{"formula": "α-cristobalite SiO2(101) with 4.9 single silanols per nm²", "case": "C atom (in C6H18HfN3OZn; bonded to 3 H and N; one of 6 alike) of the adsorbed product of the step Zn-O-H* + Hf(NMe2)4 → Zn-O-Hf(NMe2)3* + HNMe2 (earlier: ZnMe2 binds at O-H and loses Me as CH4, then H2O replaces the grafted group's Me with OH, releasing CH4), coverage 0.61 per nm²", "xc": "PBEsol ΔSCF on r2SCAN+rVV10 geometries", "remark": "its lab check passed, but had no case like this; the product may have lower forms", "C 1s XPS binding energy referred to the vacuum level of the surface before adsorption and calibrated to a single measured peak [eV]": 291.50}
{"formula": "amorphous In-Zn oxide (In:Zn = 2:1)", "case": "O atom (bonded to 3 In and 1 Zn at 1.96 to 2.41 Å), defect-free, quenched sample 1", "xc": "LAK on r2SCAN geometries", "remark": "such values missed their lab check; a learned potential made the glass", "¹⁷O QCC (C_Q) [MHz]": 3.10}
{"formula": "Sc-Ta co-doped m-HfO₂ (P21/c), 3.12 cat% Sc and 3.12 cat% Ta", "case": "stress-free, one quasi-random Hf30ScTaO64 cell", "xc": "HSE06 on r2SCAN+rVV10 geometries", "remark": "not checked against measurements", "relative energy with respect to the ferroelectric Pca2_1 phase [meV per formula unit]": -69.8}
{"formula": "Zr-substituted perovskite SrTiO₃ (1 Zr on Ti sites per 4 formula units)", "case": "(111) film at +2% biaxial strain, space group P1, pseudocubic axes a ≤ b ≤ c", "xc": "PBEsol on r2SCAN+rVV10 geometries", "remark": "not checked against measurements; for one orientation of the dopants", "a-axis Born effective charge averaged over the Sr atoms [e]": 2.51, "average Z*_bb(Sr) [e]": 2.53, "mean Born effective charge Z*_cc of Sr [e]": 2.57, "a-axis Born effective charge averaged over the Zr atoms [e]": 6.50, "average Z*_bb(Zr) [e]": 6.47, "mean Born effective charge Z*_cc of Zr [e]": 6.49}
{"formula": "loss of one H atom from adsorbed CH₃OH to the Ir(111) surface, leaving CH₂OH* and H*, at a fluorine precoverage of 13.6 atoms per nm²", "case": "1.03 nm² cell", "xc": "optB88-vdW//rev-vdW-DF2", "remark": "the same calculation in rev-vdW-DF2 missed its lab check on clean surfaces' barriers; any barrier to entering the layer is left out", "apparent activation energy relative to the gas-phase reactant [eV]": -1.27}
{"formula": "one Sn atom on free-standing monolayer 1H-MoS2 with two neighbouring S vacancies in the upper face", "xc": "rev-vdW-DF2 on r2SCAN+rVV10 geometries", "remark": "not checked against measurements; assumes that the spin changes freely", "through-sheet diffusion barrier from above, starting at the landing site [eV]": 5.10, "permeation barrier through the sheet from the lower side, relative to the adsorption site where the atom lands [eV]": 3.78}
{"formula": "gas-phase dissociative ionization e⁻ + HfCp(NH2) → HfCp + NH2⁺ + 2 e⁻", "xc": "r2SCAN-D4//ωB97X-D3(BJ)", "remark": "not checked against measurements", "minimum energy thermochemically required for the reaction at 0 K [eV]": 15.50}
{"formula": "amorphous mixed oxide of indium, gallium and zinc in the atomic proportions 4:2:3", "case": "In atom (bonded to 6 O; 2.77 Å from the defect) at interstitial H (charge +1; as a hydroxyl; nearest metals Zn at 2.3 Å, Zn at 2.6 Å, Zn at 2.7 Å, In at 2.8 Å and In at 2.8 Å)", "xc": "r2SCAN", "remark": "not checked against measurements; a learned potential made the glass; without the cell's charged background, about 0.2 eV higher per unit of positive charge; with the core hole its sign may differ", "initial-state indium 1s core-electron binding energy minus its mean value in the film without defects [eV]": 0.23, "initial-state In 1s core-level binding energy shift relative to the same atom in the defect-free structure [eV]": 0.12}
{"formula": "AlH₃/θ-CuAl₂(001) (Al-terminated)", "xc": "detailed balance with unit sticking on rev-vdW-DF2", "remark": "this method missed its lab check on binding energies", "common logarithm of the desorption rate coefficient k_des in s⁻¹ at 200 °C": -3.3, "common logarithm of the desorption rate coefficient k_des in s⁻¹ at 300 °C": 0.2, "common logarithm of the desorption rate coefficient k_des in s⁻¹ at 400 °C": 2.7}
{"formula": "polar orthorhombic (Pca21) ZrO2 with Y on 6.25% of the cation sites, Gd on 6.25% of the cation sites and compensating vacancies on 3.12% of the O sites", "case": "stress-free, one quasi-random Zr28Y2Gd2O62 cell, single domain, axis 1 the long one and 3 along the polarization as counted from fluorite", "xc": "r2SCAN+rVV10", "remark": "a more distorted form of the stress-free polar phase is lower", "clamped-ion term e33^(0) [C/m2]": 0.54, "e33 − e33^(0), with e33^(0) the clamped-ion term [C/m2]": -1.54, "clamped-ion elastic constant C33 [GPa]": 413}
{"formula": "InGaZnO₄ quenched into the amorphous state at 270 K ps⁻¹", "case": "O atom (bonded to 2 In and 2 Ga; 3.27 Å from the defect) at an O vacancy holding two H (charge 0; as two H on metals; the missing O was bonded to 2 Ga and 1 Zn; nearest metals Zn at 1.8 Å, Ga at 2.0 Å, Ga at 2.2 Å, In at 3.6 Å and Zn at 3.7 Å)", "xc": "r2SCAN", "remark": "not checked against measurements; a learned potential made the glass; includes a lasting rearrangement of the glass; with the core hole its sign may differ", "initial-state oxygen 1s core-electron binding energy minus its mean value in the film without defects [eV]": 0.37, "initial-state O 1s core-level binding energy shift relative to the same atom in the defect-free structure [eV]": -0.32}
{"formula": "gas-phase dissociation Si(tBu)F3⁻ → SiF3⁻ + tBu", "xc": "ωB97M-V//ωB97X-D3(BJ)", "remark": "not checked against measurements; the ion is at best metastable; a dipole-bound anion wouldn't show in this basis", "ΔE of dissociation at 0 K [eV]": 0.58}
{"formula": "freestanding (001)-oriented monoclinic Hf₀.₅Zr₀.₅O₂ (P21/c) thin film with a thickness of 6 cation layers", "case": "Hf and Zr in alternate planes, with 2 × (O replaced by NH) on each face per 27 Å² cell", "xc": "HSE06 on r2SCAN+rVV10 geometries", "remark": "not checked against measurements; sensitive to the arrangement of H; the k-mesh can miss a band edge", "bulk-referenced EA on the higher-vacuum-level side of the slab [eV]": 1.46, "E_vac − E_CBM(bulk) at the face with the lower vacuum level [eV]": 1.02}
{"formula": "amorphous Al₂O₃ with 7.2 OH/nm²", "case": "reaction [C5H7O2]* + Mo(NtBu)2(NMe2)2 → NMe2* + [C5H7O2]Mo(NtBu)2(NMe2) (Mo(NtBu)2(NMe2)2 = bis(tert-butylimido)bis(dimethylamido)molybdenum) at a full inhibitor layer of acetylacetone (enol) (bound by Hacac + OH* → C5H7O2* + H2O; 3.6 per nm²), 1.11 nm² cell", "xc": "rev-vdW-DF2//r2SCAN+rVV10", "remark": "not checked against measurements; a lower path may exist; from a constrained structure, not a true saddle; one patch of a glass that a learned potential made; the slab has a lower form", "ΔE‡ relative to the separated reactants [eV]": 5.66}
{"formula": "amorphous mixed oxide of indium, gallium and zinc in the atomic proportions 3:1:2", "case": "In atom (bonded to 6 O; 2.92 Å from the defect) at interstitial H (charge +1; as a hydroxyl; nearest metals Zn at 2.5 Å, Ga at 2.5 Å, In at 2.6 Å, In at 2.8 Å and In at 2.9 Å)", "xc": "HSE06 on r2SCAN geometries", "remark": "such values missed their lab check, which had only other elements; a learned potential made the glass; the sign means little, as η is near 1", "¹¹⁵In NMR quadrupolar coupling parameter C_Q [MHz]": 166}
{"formula": "STO (SrTiO₃)", "sg": "Pm-3m, no. 221", "case": "cubic perovskite structure, in tension along [100], other stresses relaxed", "xc": "r2SCAN", "remark": "in r2SCAN the structure is unstable, or nearly so, even before it's strained", "E_strain at tensile strain ε = 1% [meV per atom]": 1.1, "E_strain at tensile strain ε = 2.5% [meV per atom]": 6.4, "E_strain at tensile strain ε = 5% [meV per atom]": 23.6, "E_strain at tensile strain ε = 7.5% [meV per atom]": 48.8, "E_strain at tensile strain ε = 10% [meV per atom]": 80.1, "E_strain at tensile strain ε = 12.5% [meV per atom]": 115.8}
{"formula": "amorphous mixed oxide of indium, gallium and zinc in the atomic proportions 3:1:1", "case": "In atom (neighbours O at 2.08, 2.11, 2.13 and 2.16 Å; nearest metal Zn at 3.13 Å; 2.22 Å from the defect) with the most spin in its sphere at an O vacancy (charge +1; the missing O was bonded to 3 In and 1 Ga; nearest metals Ga at 1.7 Å, In at 2.2 Å, In at 2.5 Å, In at 2.9 Å and In at 3.4 Å)", "xc": "r2SCAN", "remark": "a learned potential made the glass; this form is never the stable one in HSE06", "s-projected atomic spin population (PAW sphere) [electrons]": 0.064, "p-orbital spin population in the atom's PAW sphere [electrons]": 0.058, "n_d↑ − n_d↓ in the atom's PAW sphere [electrons]": 0.011}
{"formula": "reaction Ni(Me-amd)2(g) + 2/3 Si3H8(g) → NiSi2(s) + HMe-amd(g) + CH3NCCH2(g) + CH2NH(g) + 8/3 H2(g)", "case": "HMe-amd: N,N'-dimethylacetamidine, Me-amd: N,N'-dimethylacetamidinate", "xc": "optB88-vdW//rev-vdW-DF2", "remark": "this method missed its lab check, putting depositions too far uphill", "ΔE_elec of reaction [eV]": 0.40, "Gibbs free energy change at 200 °C for gaseous reactants and products each at 1 bar [eV]": -2.29, "Gibbs free energy change at 300 °C for gaseous reactants and products each at 1 bar [eV]": -2.80, "Gibbs free energy change at 400 °C for gaseous reactants and products each at 1 bar [eV]": -3.30}
{"formula": "C at the Σ27 (115)[1-10] symmetric tilt grain boundary in fcc Cu", "case": "interstitial, 1.0 solute atoms per nm²", "xc": "PBEsol + Landauer transport", "remark": "the same calculation in r2SCAN missed its lab check on pure metals' clean boundaries; may depend on the cell's size; may not be converged; the boundary changed form in its last relaxation", "ΔRA relative to the clean boundary [fΩ m²]": 0.112, "specific resistance [fΩ m²]": 0.234, "mean electron reflectivity [%]": 20.9, "conductance per area from the Landauer formula [×10¹⁵ S/m²]": 0.8956}
{"formula": "β-gallium(III) oxide", "case": "N on the O site adjacent to N on the O site (N_O–N_O), charge -1, spin 1/2, on the O site with 3 Ga at a mean 1.87 Å and the O site with 3 Ga at a mean 1.87 Å, about C2h symmetry, nucleus: O with 3 Ga at 1.83 to 1.97 Å, 2.95 Å from the atom with the most spin, mean of 4 alike", "xc": "DD-PBE0 on HSE06 geometries", "remark": "this charge is never the stable one", "¹⁷O A_iso [MHz]": -1.03, "electron–nuclear dipolar coupling constant T for ¹⁷O (A∥ = A_iso + 2T) [MHz]": -0.99, "¹⁷O NQCC [MHz]": 5.07, "spin-up minus spin-down electron count in the atom's Voronoi cell [electrons]": 0.004}
{"formula": "gas-phase reaction Ba(NEt2)2 → Ba(NEt2) + NEt2", "xc": "PBE0-D3(BJ)", "Ba-N bond length to the leaving ligand in the reactant [Å]": 2.424, "total Wiberg-Mayer bond index to the leaving ligand": 0.36, "inverse compliance constant of the breaking bond [N/m]": 126, "QTAIM charge of the leaving ligand in the reactant [e]": -0.75, "non-ZPE-corrected dissociation energy to fragments in their unrelaxed geometries [kJ/mol]": 263}
{"formula": "an extra Bi atom in amorphous Pd78Cu6Si16", "case": "relaxed from the largest voids, mean over sites", "xc": "r2SCAN", "remark": "a learned potential made the glass", "Bader effective charge of Bi at its stable site, positive for electron loss [e]": 0.67, "Bader volume of Bi at its equilibrium site [Å³]": 19.1, "magnetic moment of Bi at rest [μB]": 0.0, "shortest interatomic distance from Bi after relaxation [Å]": 2.66}
{"formula": "bond scission in SiI₄* yielding SiI₃* + I* on Si-terminated TiSi(210) (axes chosen so that b < c < a)", "xc": "harmonic transition-state theory on RPBE//rev-vdW-DF2", "remark": "it probably has a faster way to split", "base-10 logarithm of the reactive sticking coefficient at 300 °C": 0.0}
{"formula": "aq. reaction producing SiF₂(GeH₃)₂ + GeH₄ from HF + SiF(GeH₃)₃", "case": "undissociated molecules at 1 mol/L in pure water, no explicit solvent", "xc": "r2SCAN-D4/SMD//B3LYP-D4", "remark": "checked against only a few measurements; the continuum hydrates HF too weakly", "free-energy change ΔG from reactants to products at 25 °C [kJ/mol]": -114.2}
{"formula": "SiHI₂* -> SiHI* + I* on IrSi(011) with Si termination, in the b < a < c setting", "xc": "r2SCAN+rVV10//rev-vdW-DF2", "remark": "the same calculation in rev-vdW-DF2 missed its lab check", "activation energy (E_a) relative to the adsorbed reactant state [eV]": 0.08}
{"formula": "A-type lanthana", "case": "As on the La site (As_La), with the pure elements as reservoirs", "xc": "HSE06", "remark": "a hybrid suits this metal reservoir poorly; not checked against measurements", "formation energy (E_F = E_g/2) [eV]": 6.13, "lowest-formation-energy charge state at midgap [e]": 0.00, "formation energy at the VBM for charge state +2 [eV]": 1.29, "formation energy at the VBM for charge state 0 [eV]": 6.13}
{"formula": "gas-phase reaction MoOI2 → MoOI + I", "xc": "PBE0-D3(BJ)", "remark": "not checked against measurements", "enthalpy of reaction at 298 K [kJ/mol]": 302.3, "reaction entropy change, ΔS_r, at 298 K and 1 bar [J/(mol K)]": 130}
{"formula": "amorphous In-Ga-Zn oxide (In:Ga:Zn = 5:1:6)", "case": "Zn atom (bonded to 4 O; 2.53 Å from the defect) at interstitial H (charge -1; as a hydroxyl; nearest metals Zn at 2.4 Å, Zn at 2.5 Å, In at 2.7 Å, Zn at 2.9 Å and Zn at 3.3 Å)", "xc": "r2SCAN", "remark": "such values missed their lab check; a learned potential made the glass; it may ionize in a larger cell; metals trap two of the electrons, and in HSE06 such forms are almost never as stable as charge +1", "zinc-67 quadrupolar coupling C_Q [MHz]": -21.2, "asymmetry parameter η of the electric field gradient tensor": 0.87}
{"formula": "tantalum mononitride (TaN)", "sg": "P-6m2, no. 187", "case": "randomly distributed Cl_N substitutional defects, 11.8 per 100 lattice sites, or 24% of the N sites", "xc": "PBEsol", "remark": "the lattice partly rebuilt itself on relaxing; a cell changed shape, which a film might not allow; not fully relaxed", "typical d_NN(Cl–Cl) [Å]": 2.91, "typical separation of Cl from its nearest N neighbour [Å]": 2.95, "typical separation of Cl from its nearest Ta neighbour [Å]": 2.39, "typical d_NN(N–N) [Å]": 2.90, "typical separation of N from its nearest Ta neighbour [Å]": 2.19, "typical d_NN(Ta–Ta) [Å]": 2.83}
{"formula": "Ge(100)-(2×1) with H-Ge-Ge-H surface dimers (one H per dimer atom)", "case": "reaction PH3 → PH2* + H*, 1.28 nm² cell", "xc": "ωB97M-V//r2SCAN+rVV10", "remark": "not checked against measurements", "ΔE_r for forming the adsorbed products from the non-interacting reactants [eV]": -0.22}
{"formula": "the 180° domain wall on (21-30) in wurtzite GaN", "case": "an IDB* with a kink every 2½ cells, whose step moves those kinks, at -4% biaxial strain across the polar axis", "xc": "r2SCAN+rVV10", "remark": "not checked against measurements; small changes of the gap are unreliable", "calculated bandgap (of a single domain, on the supercell's k-mesh) [eV]": 2.43, "calculated bandgap (with the walls, on the supercell's k-mesh) [eV]": 2.53, "ΔE_v (relative to single domain) [eV]": -0.02, "conduction band edge relative to a single domain's [eV]": 0.08}
{"formula": "surface reaction AlBr₂Cl* → AlBrCl* + Br* on the Al-terminated γ-TiAl(110) surface", "xc": "harmonic transition-state theory on r2SCAN+rVV10//rev-vdW-DF2", "remark": "the same calculation in rev-vdW-DF2 missed its lab check on barriers; the slab's lower magnetic state isn't used", "log10 of the forward rate constant in s⁻¹ at 200 °C": 11.0, "log10 of the forward rate constant in s⁻¹ at 300 °C": 11.3, "log10 of the forward rate constant in s⁻¹ at 400 °C": 11.4, "log10 of the reverse reaction rate per site in s⁻¹ at unit coverages and 300 °C": 11.7, "base-10 logarithm of the reactive sticking coefficient at 300 °C": 0.0}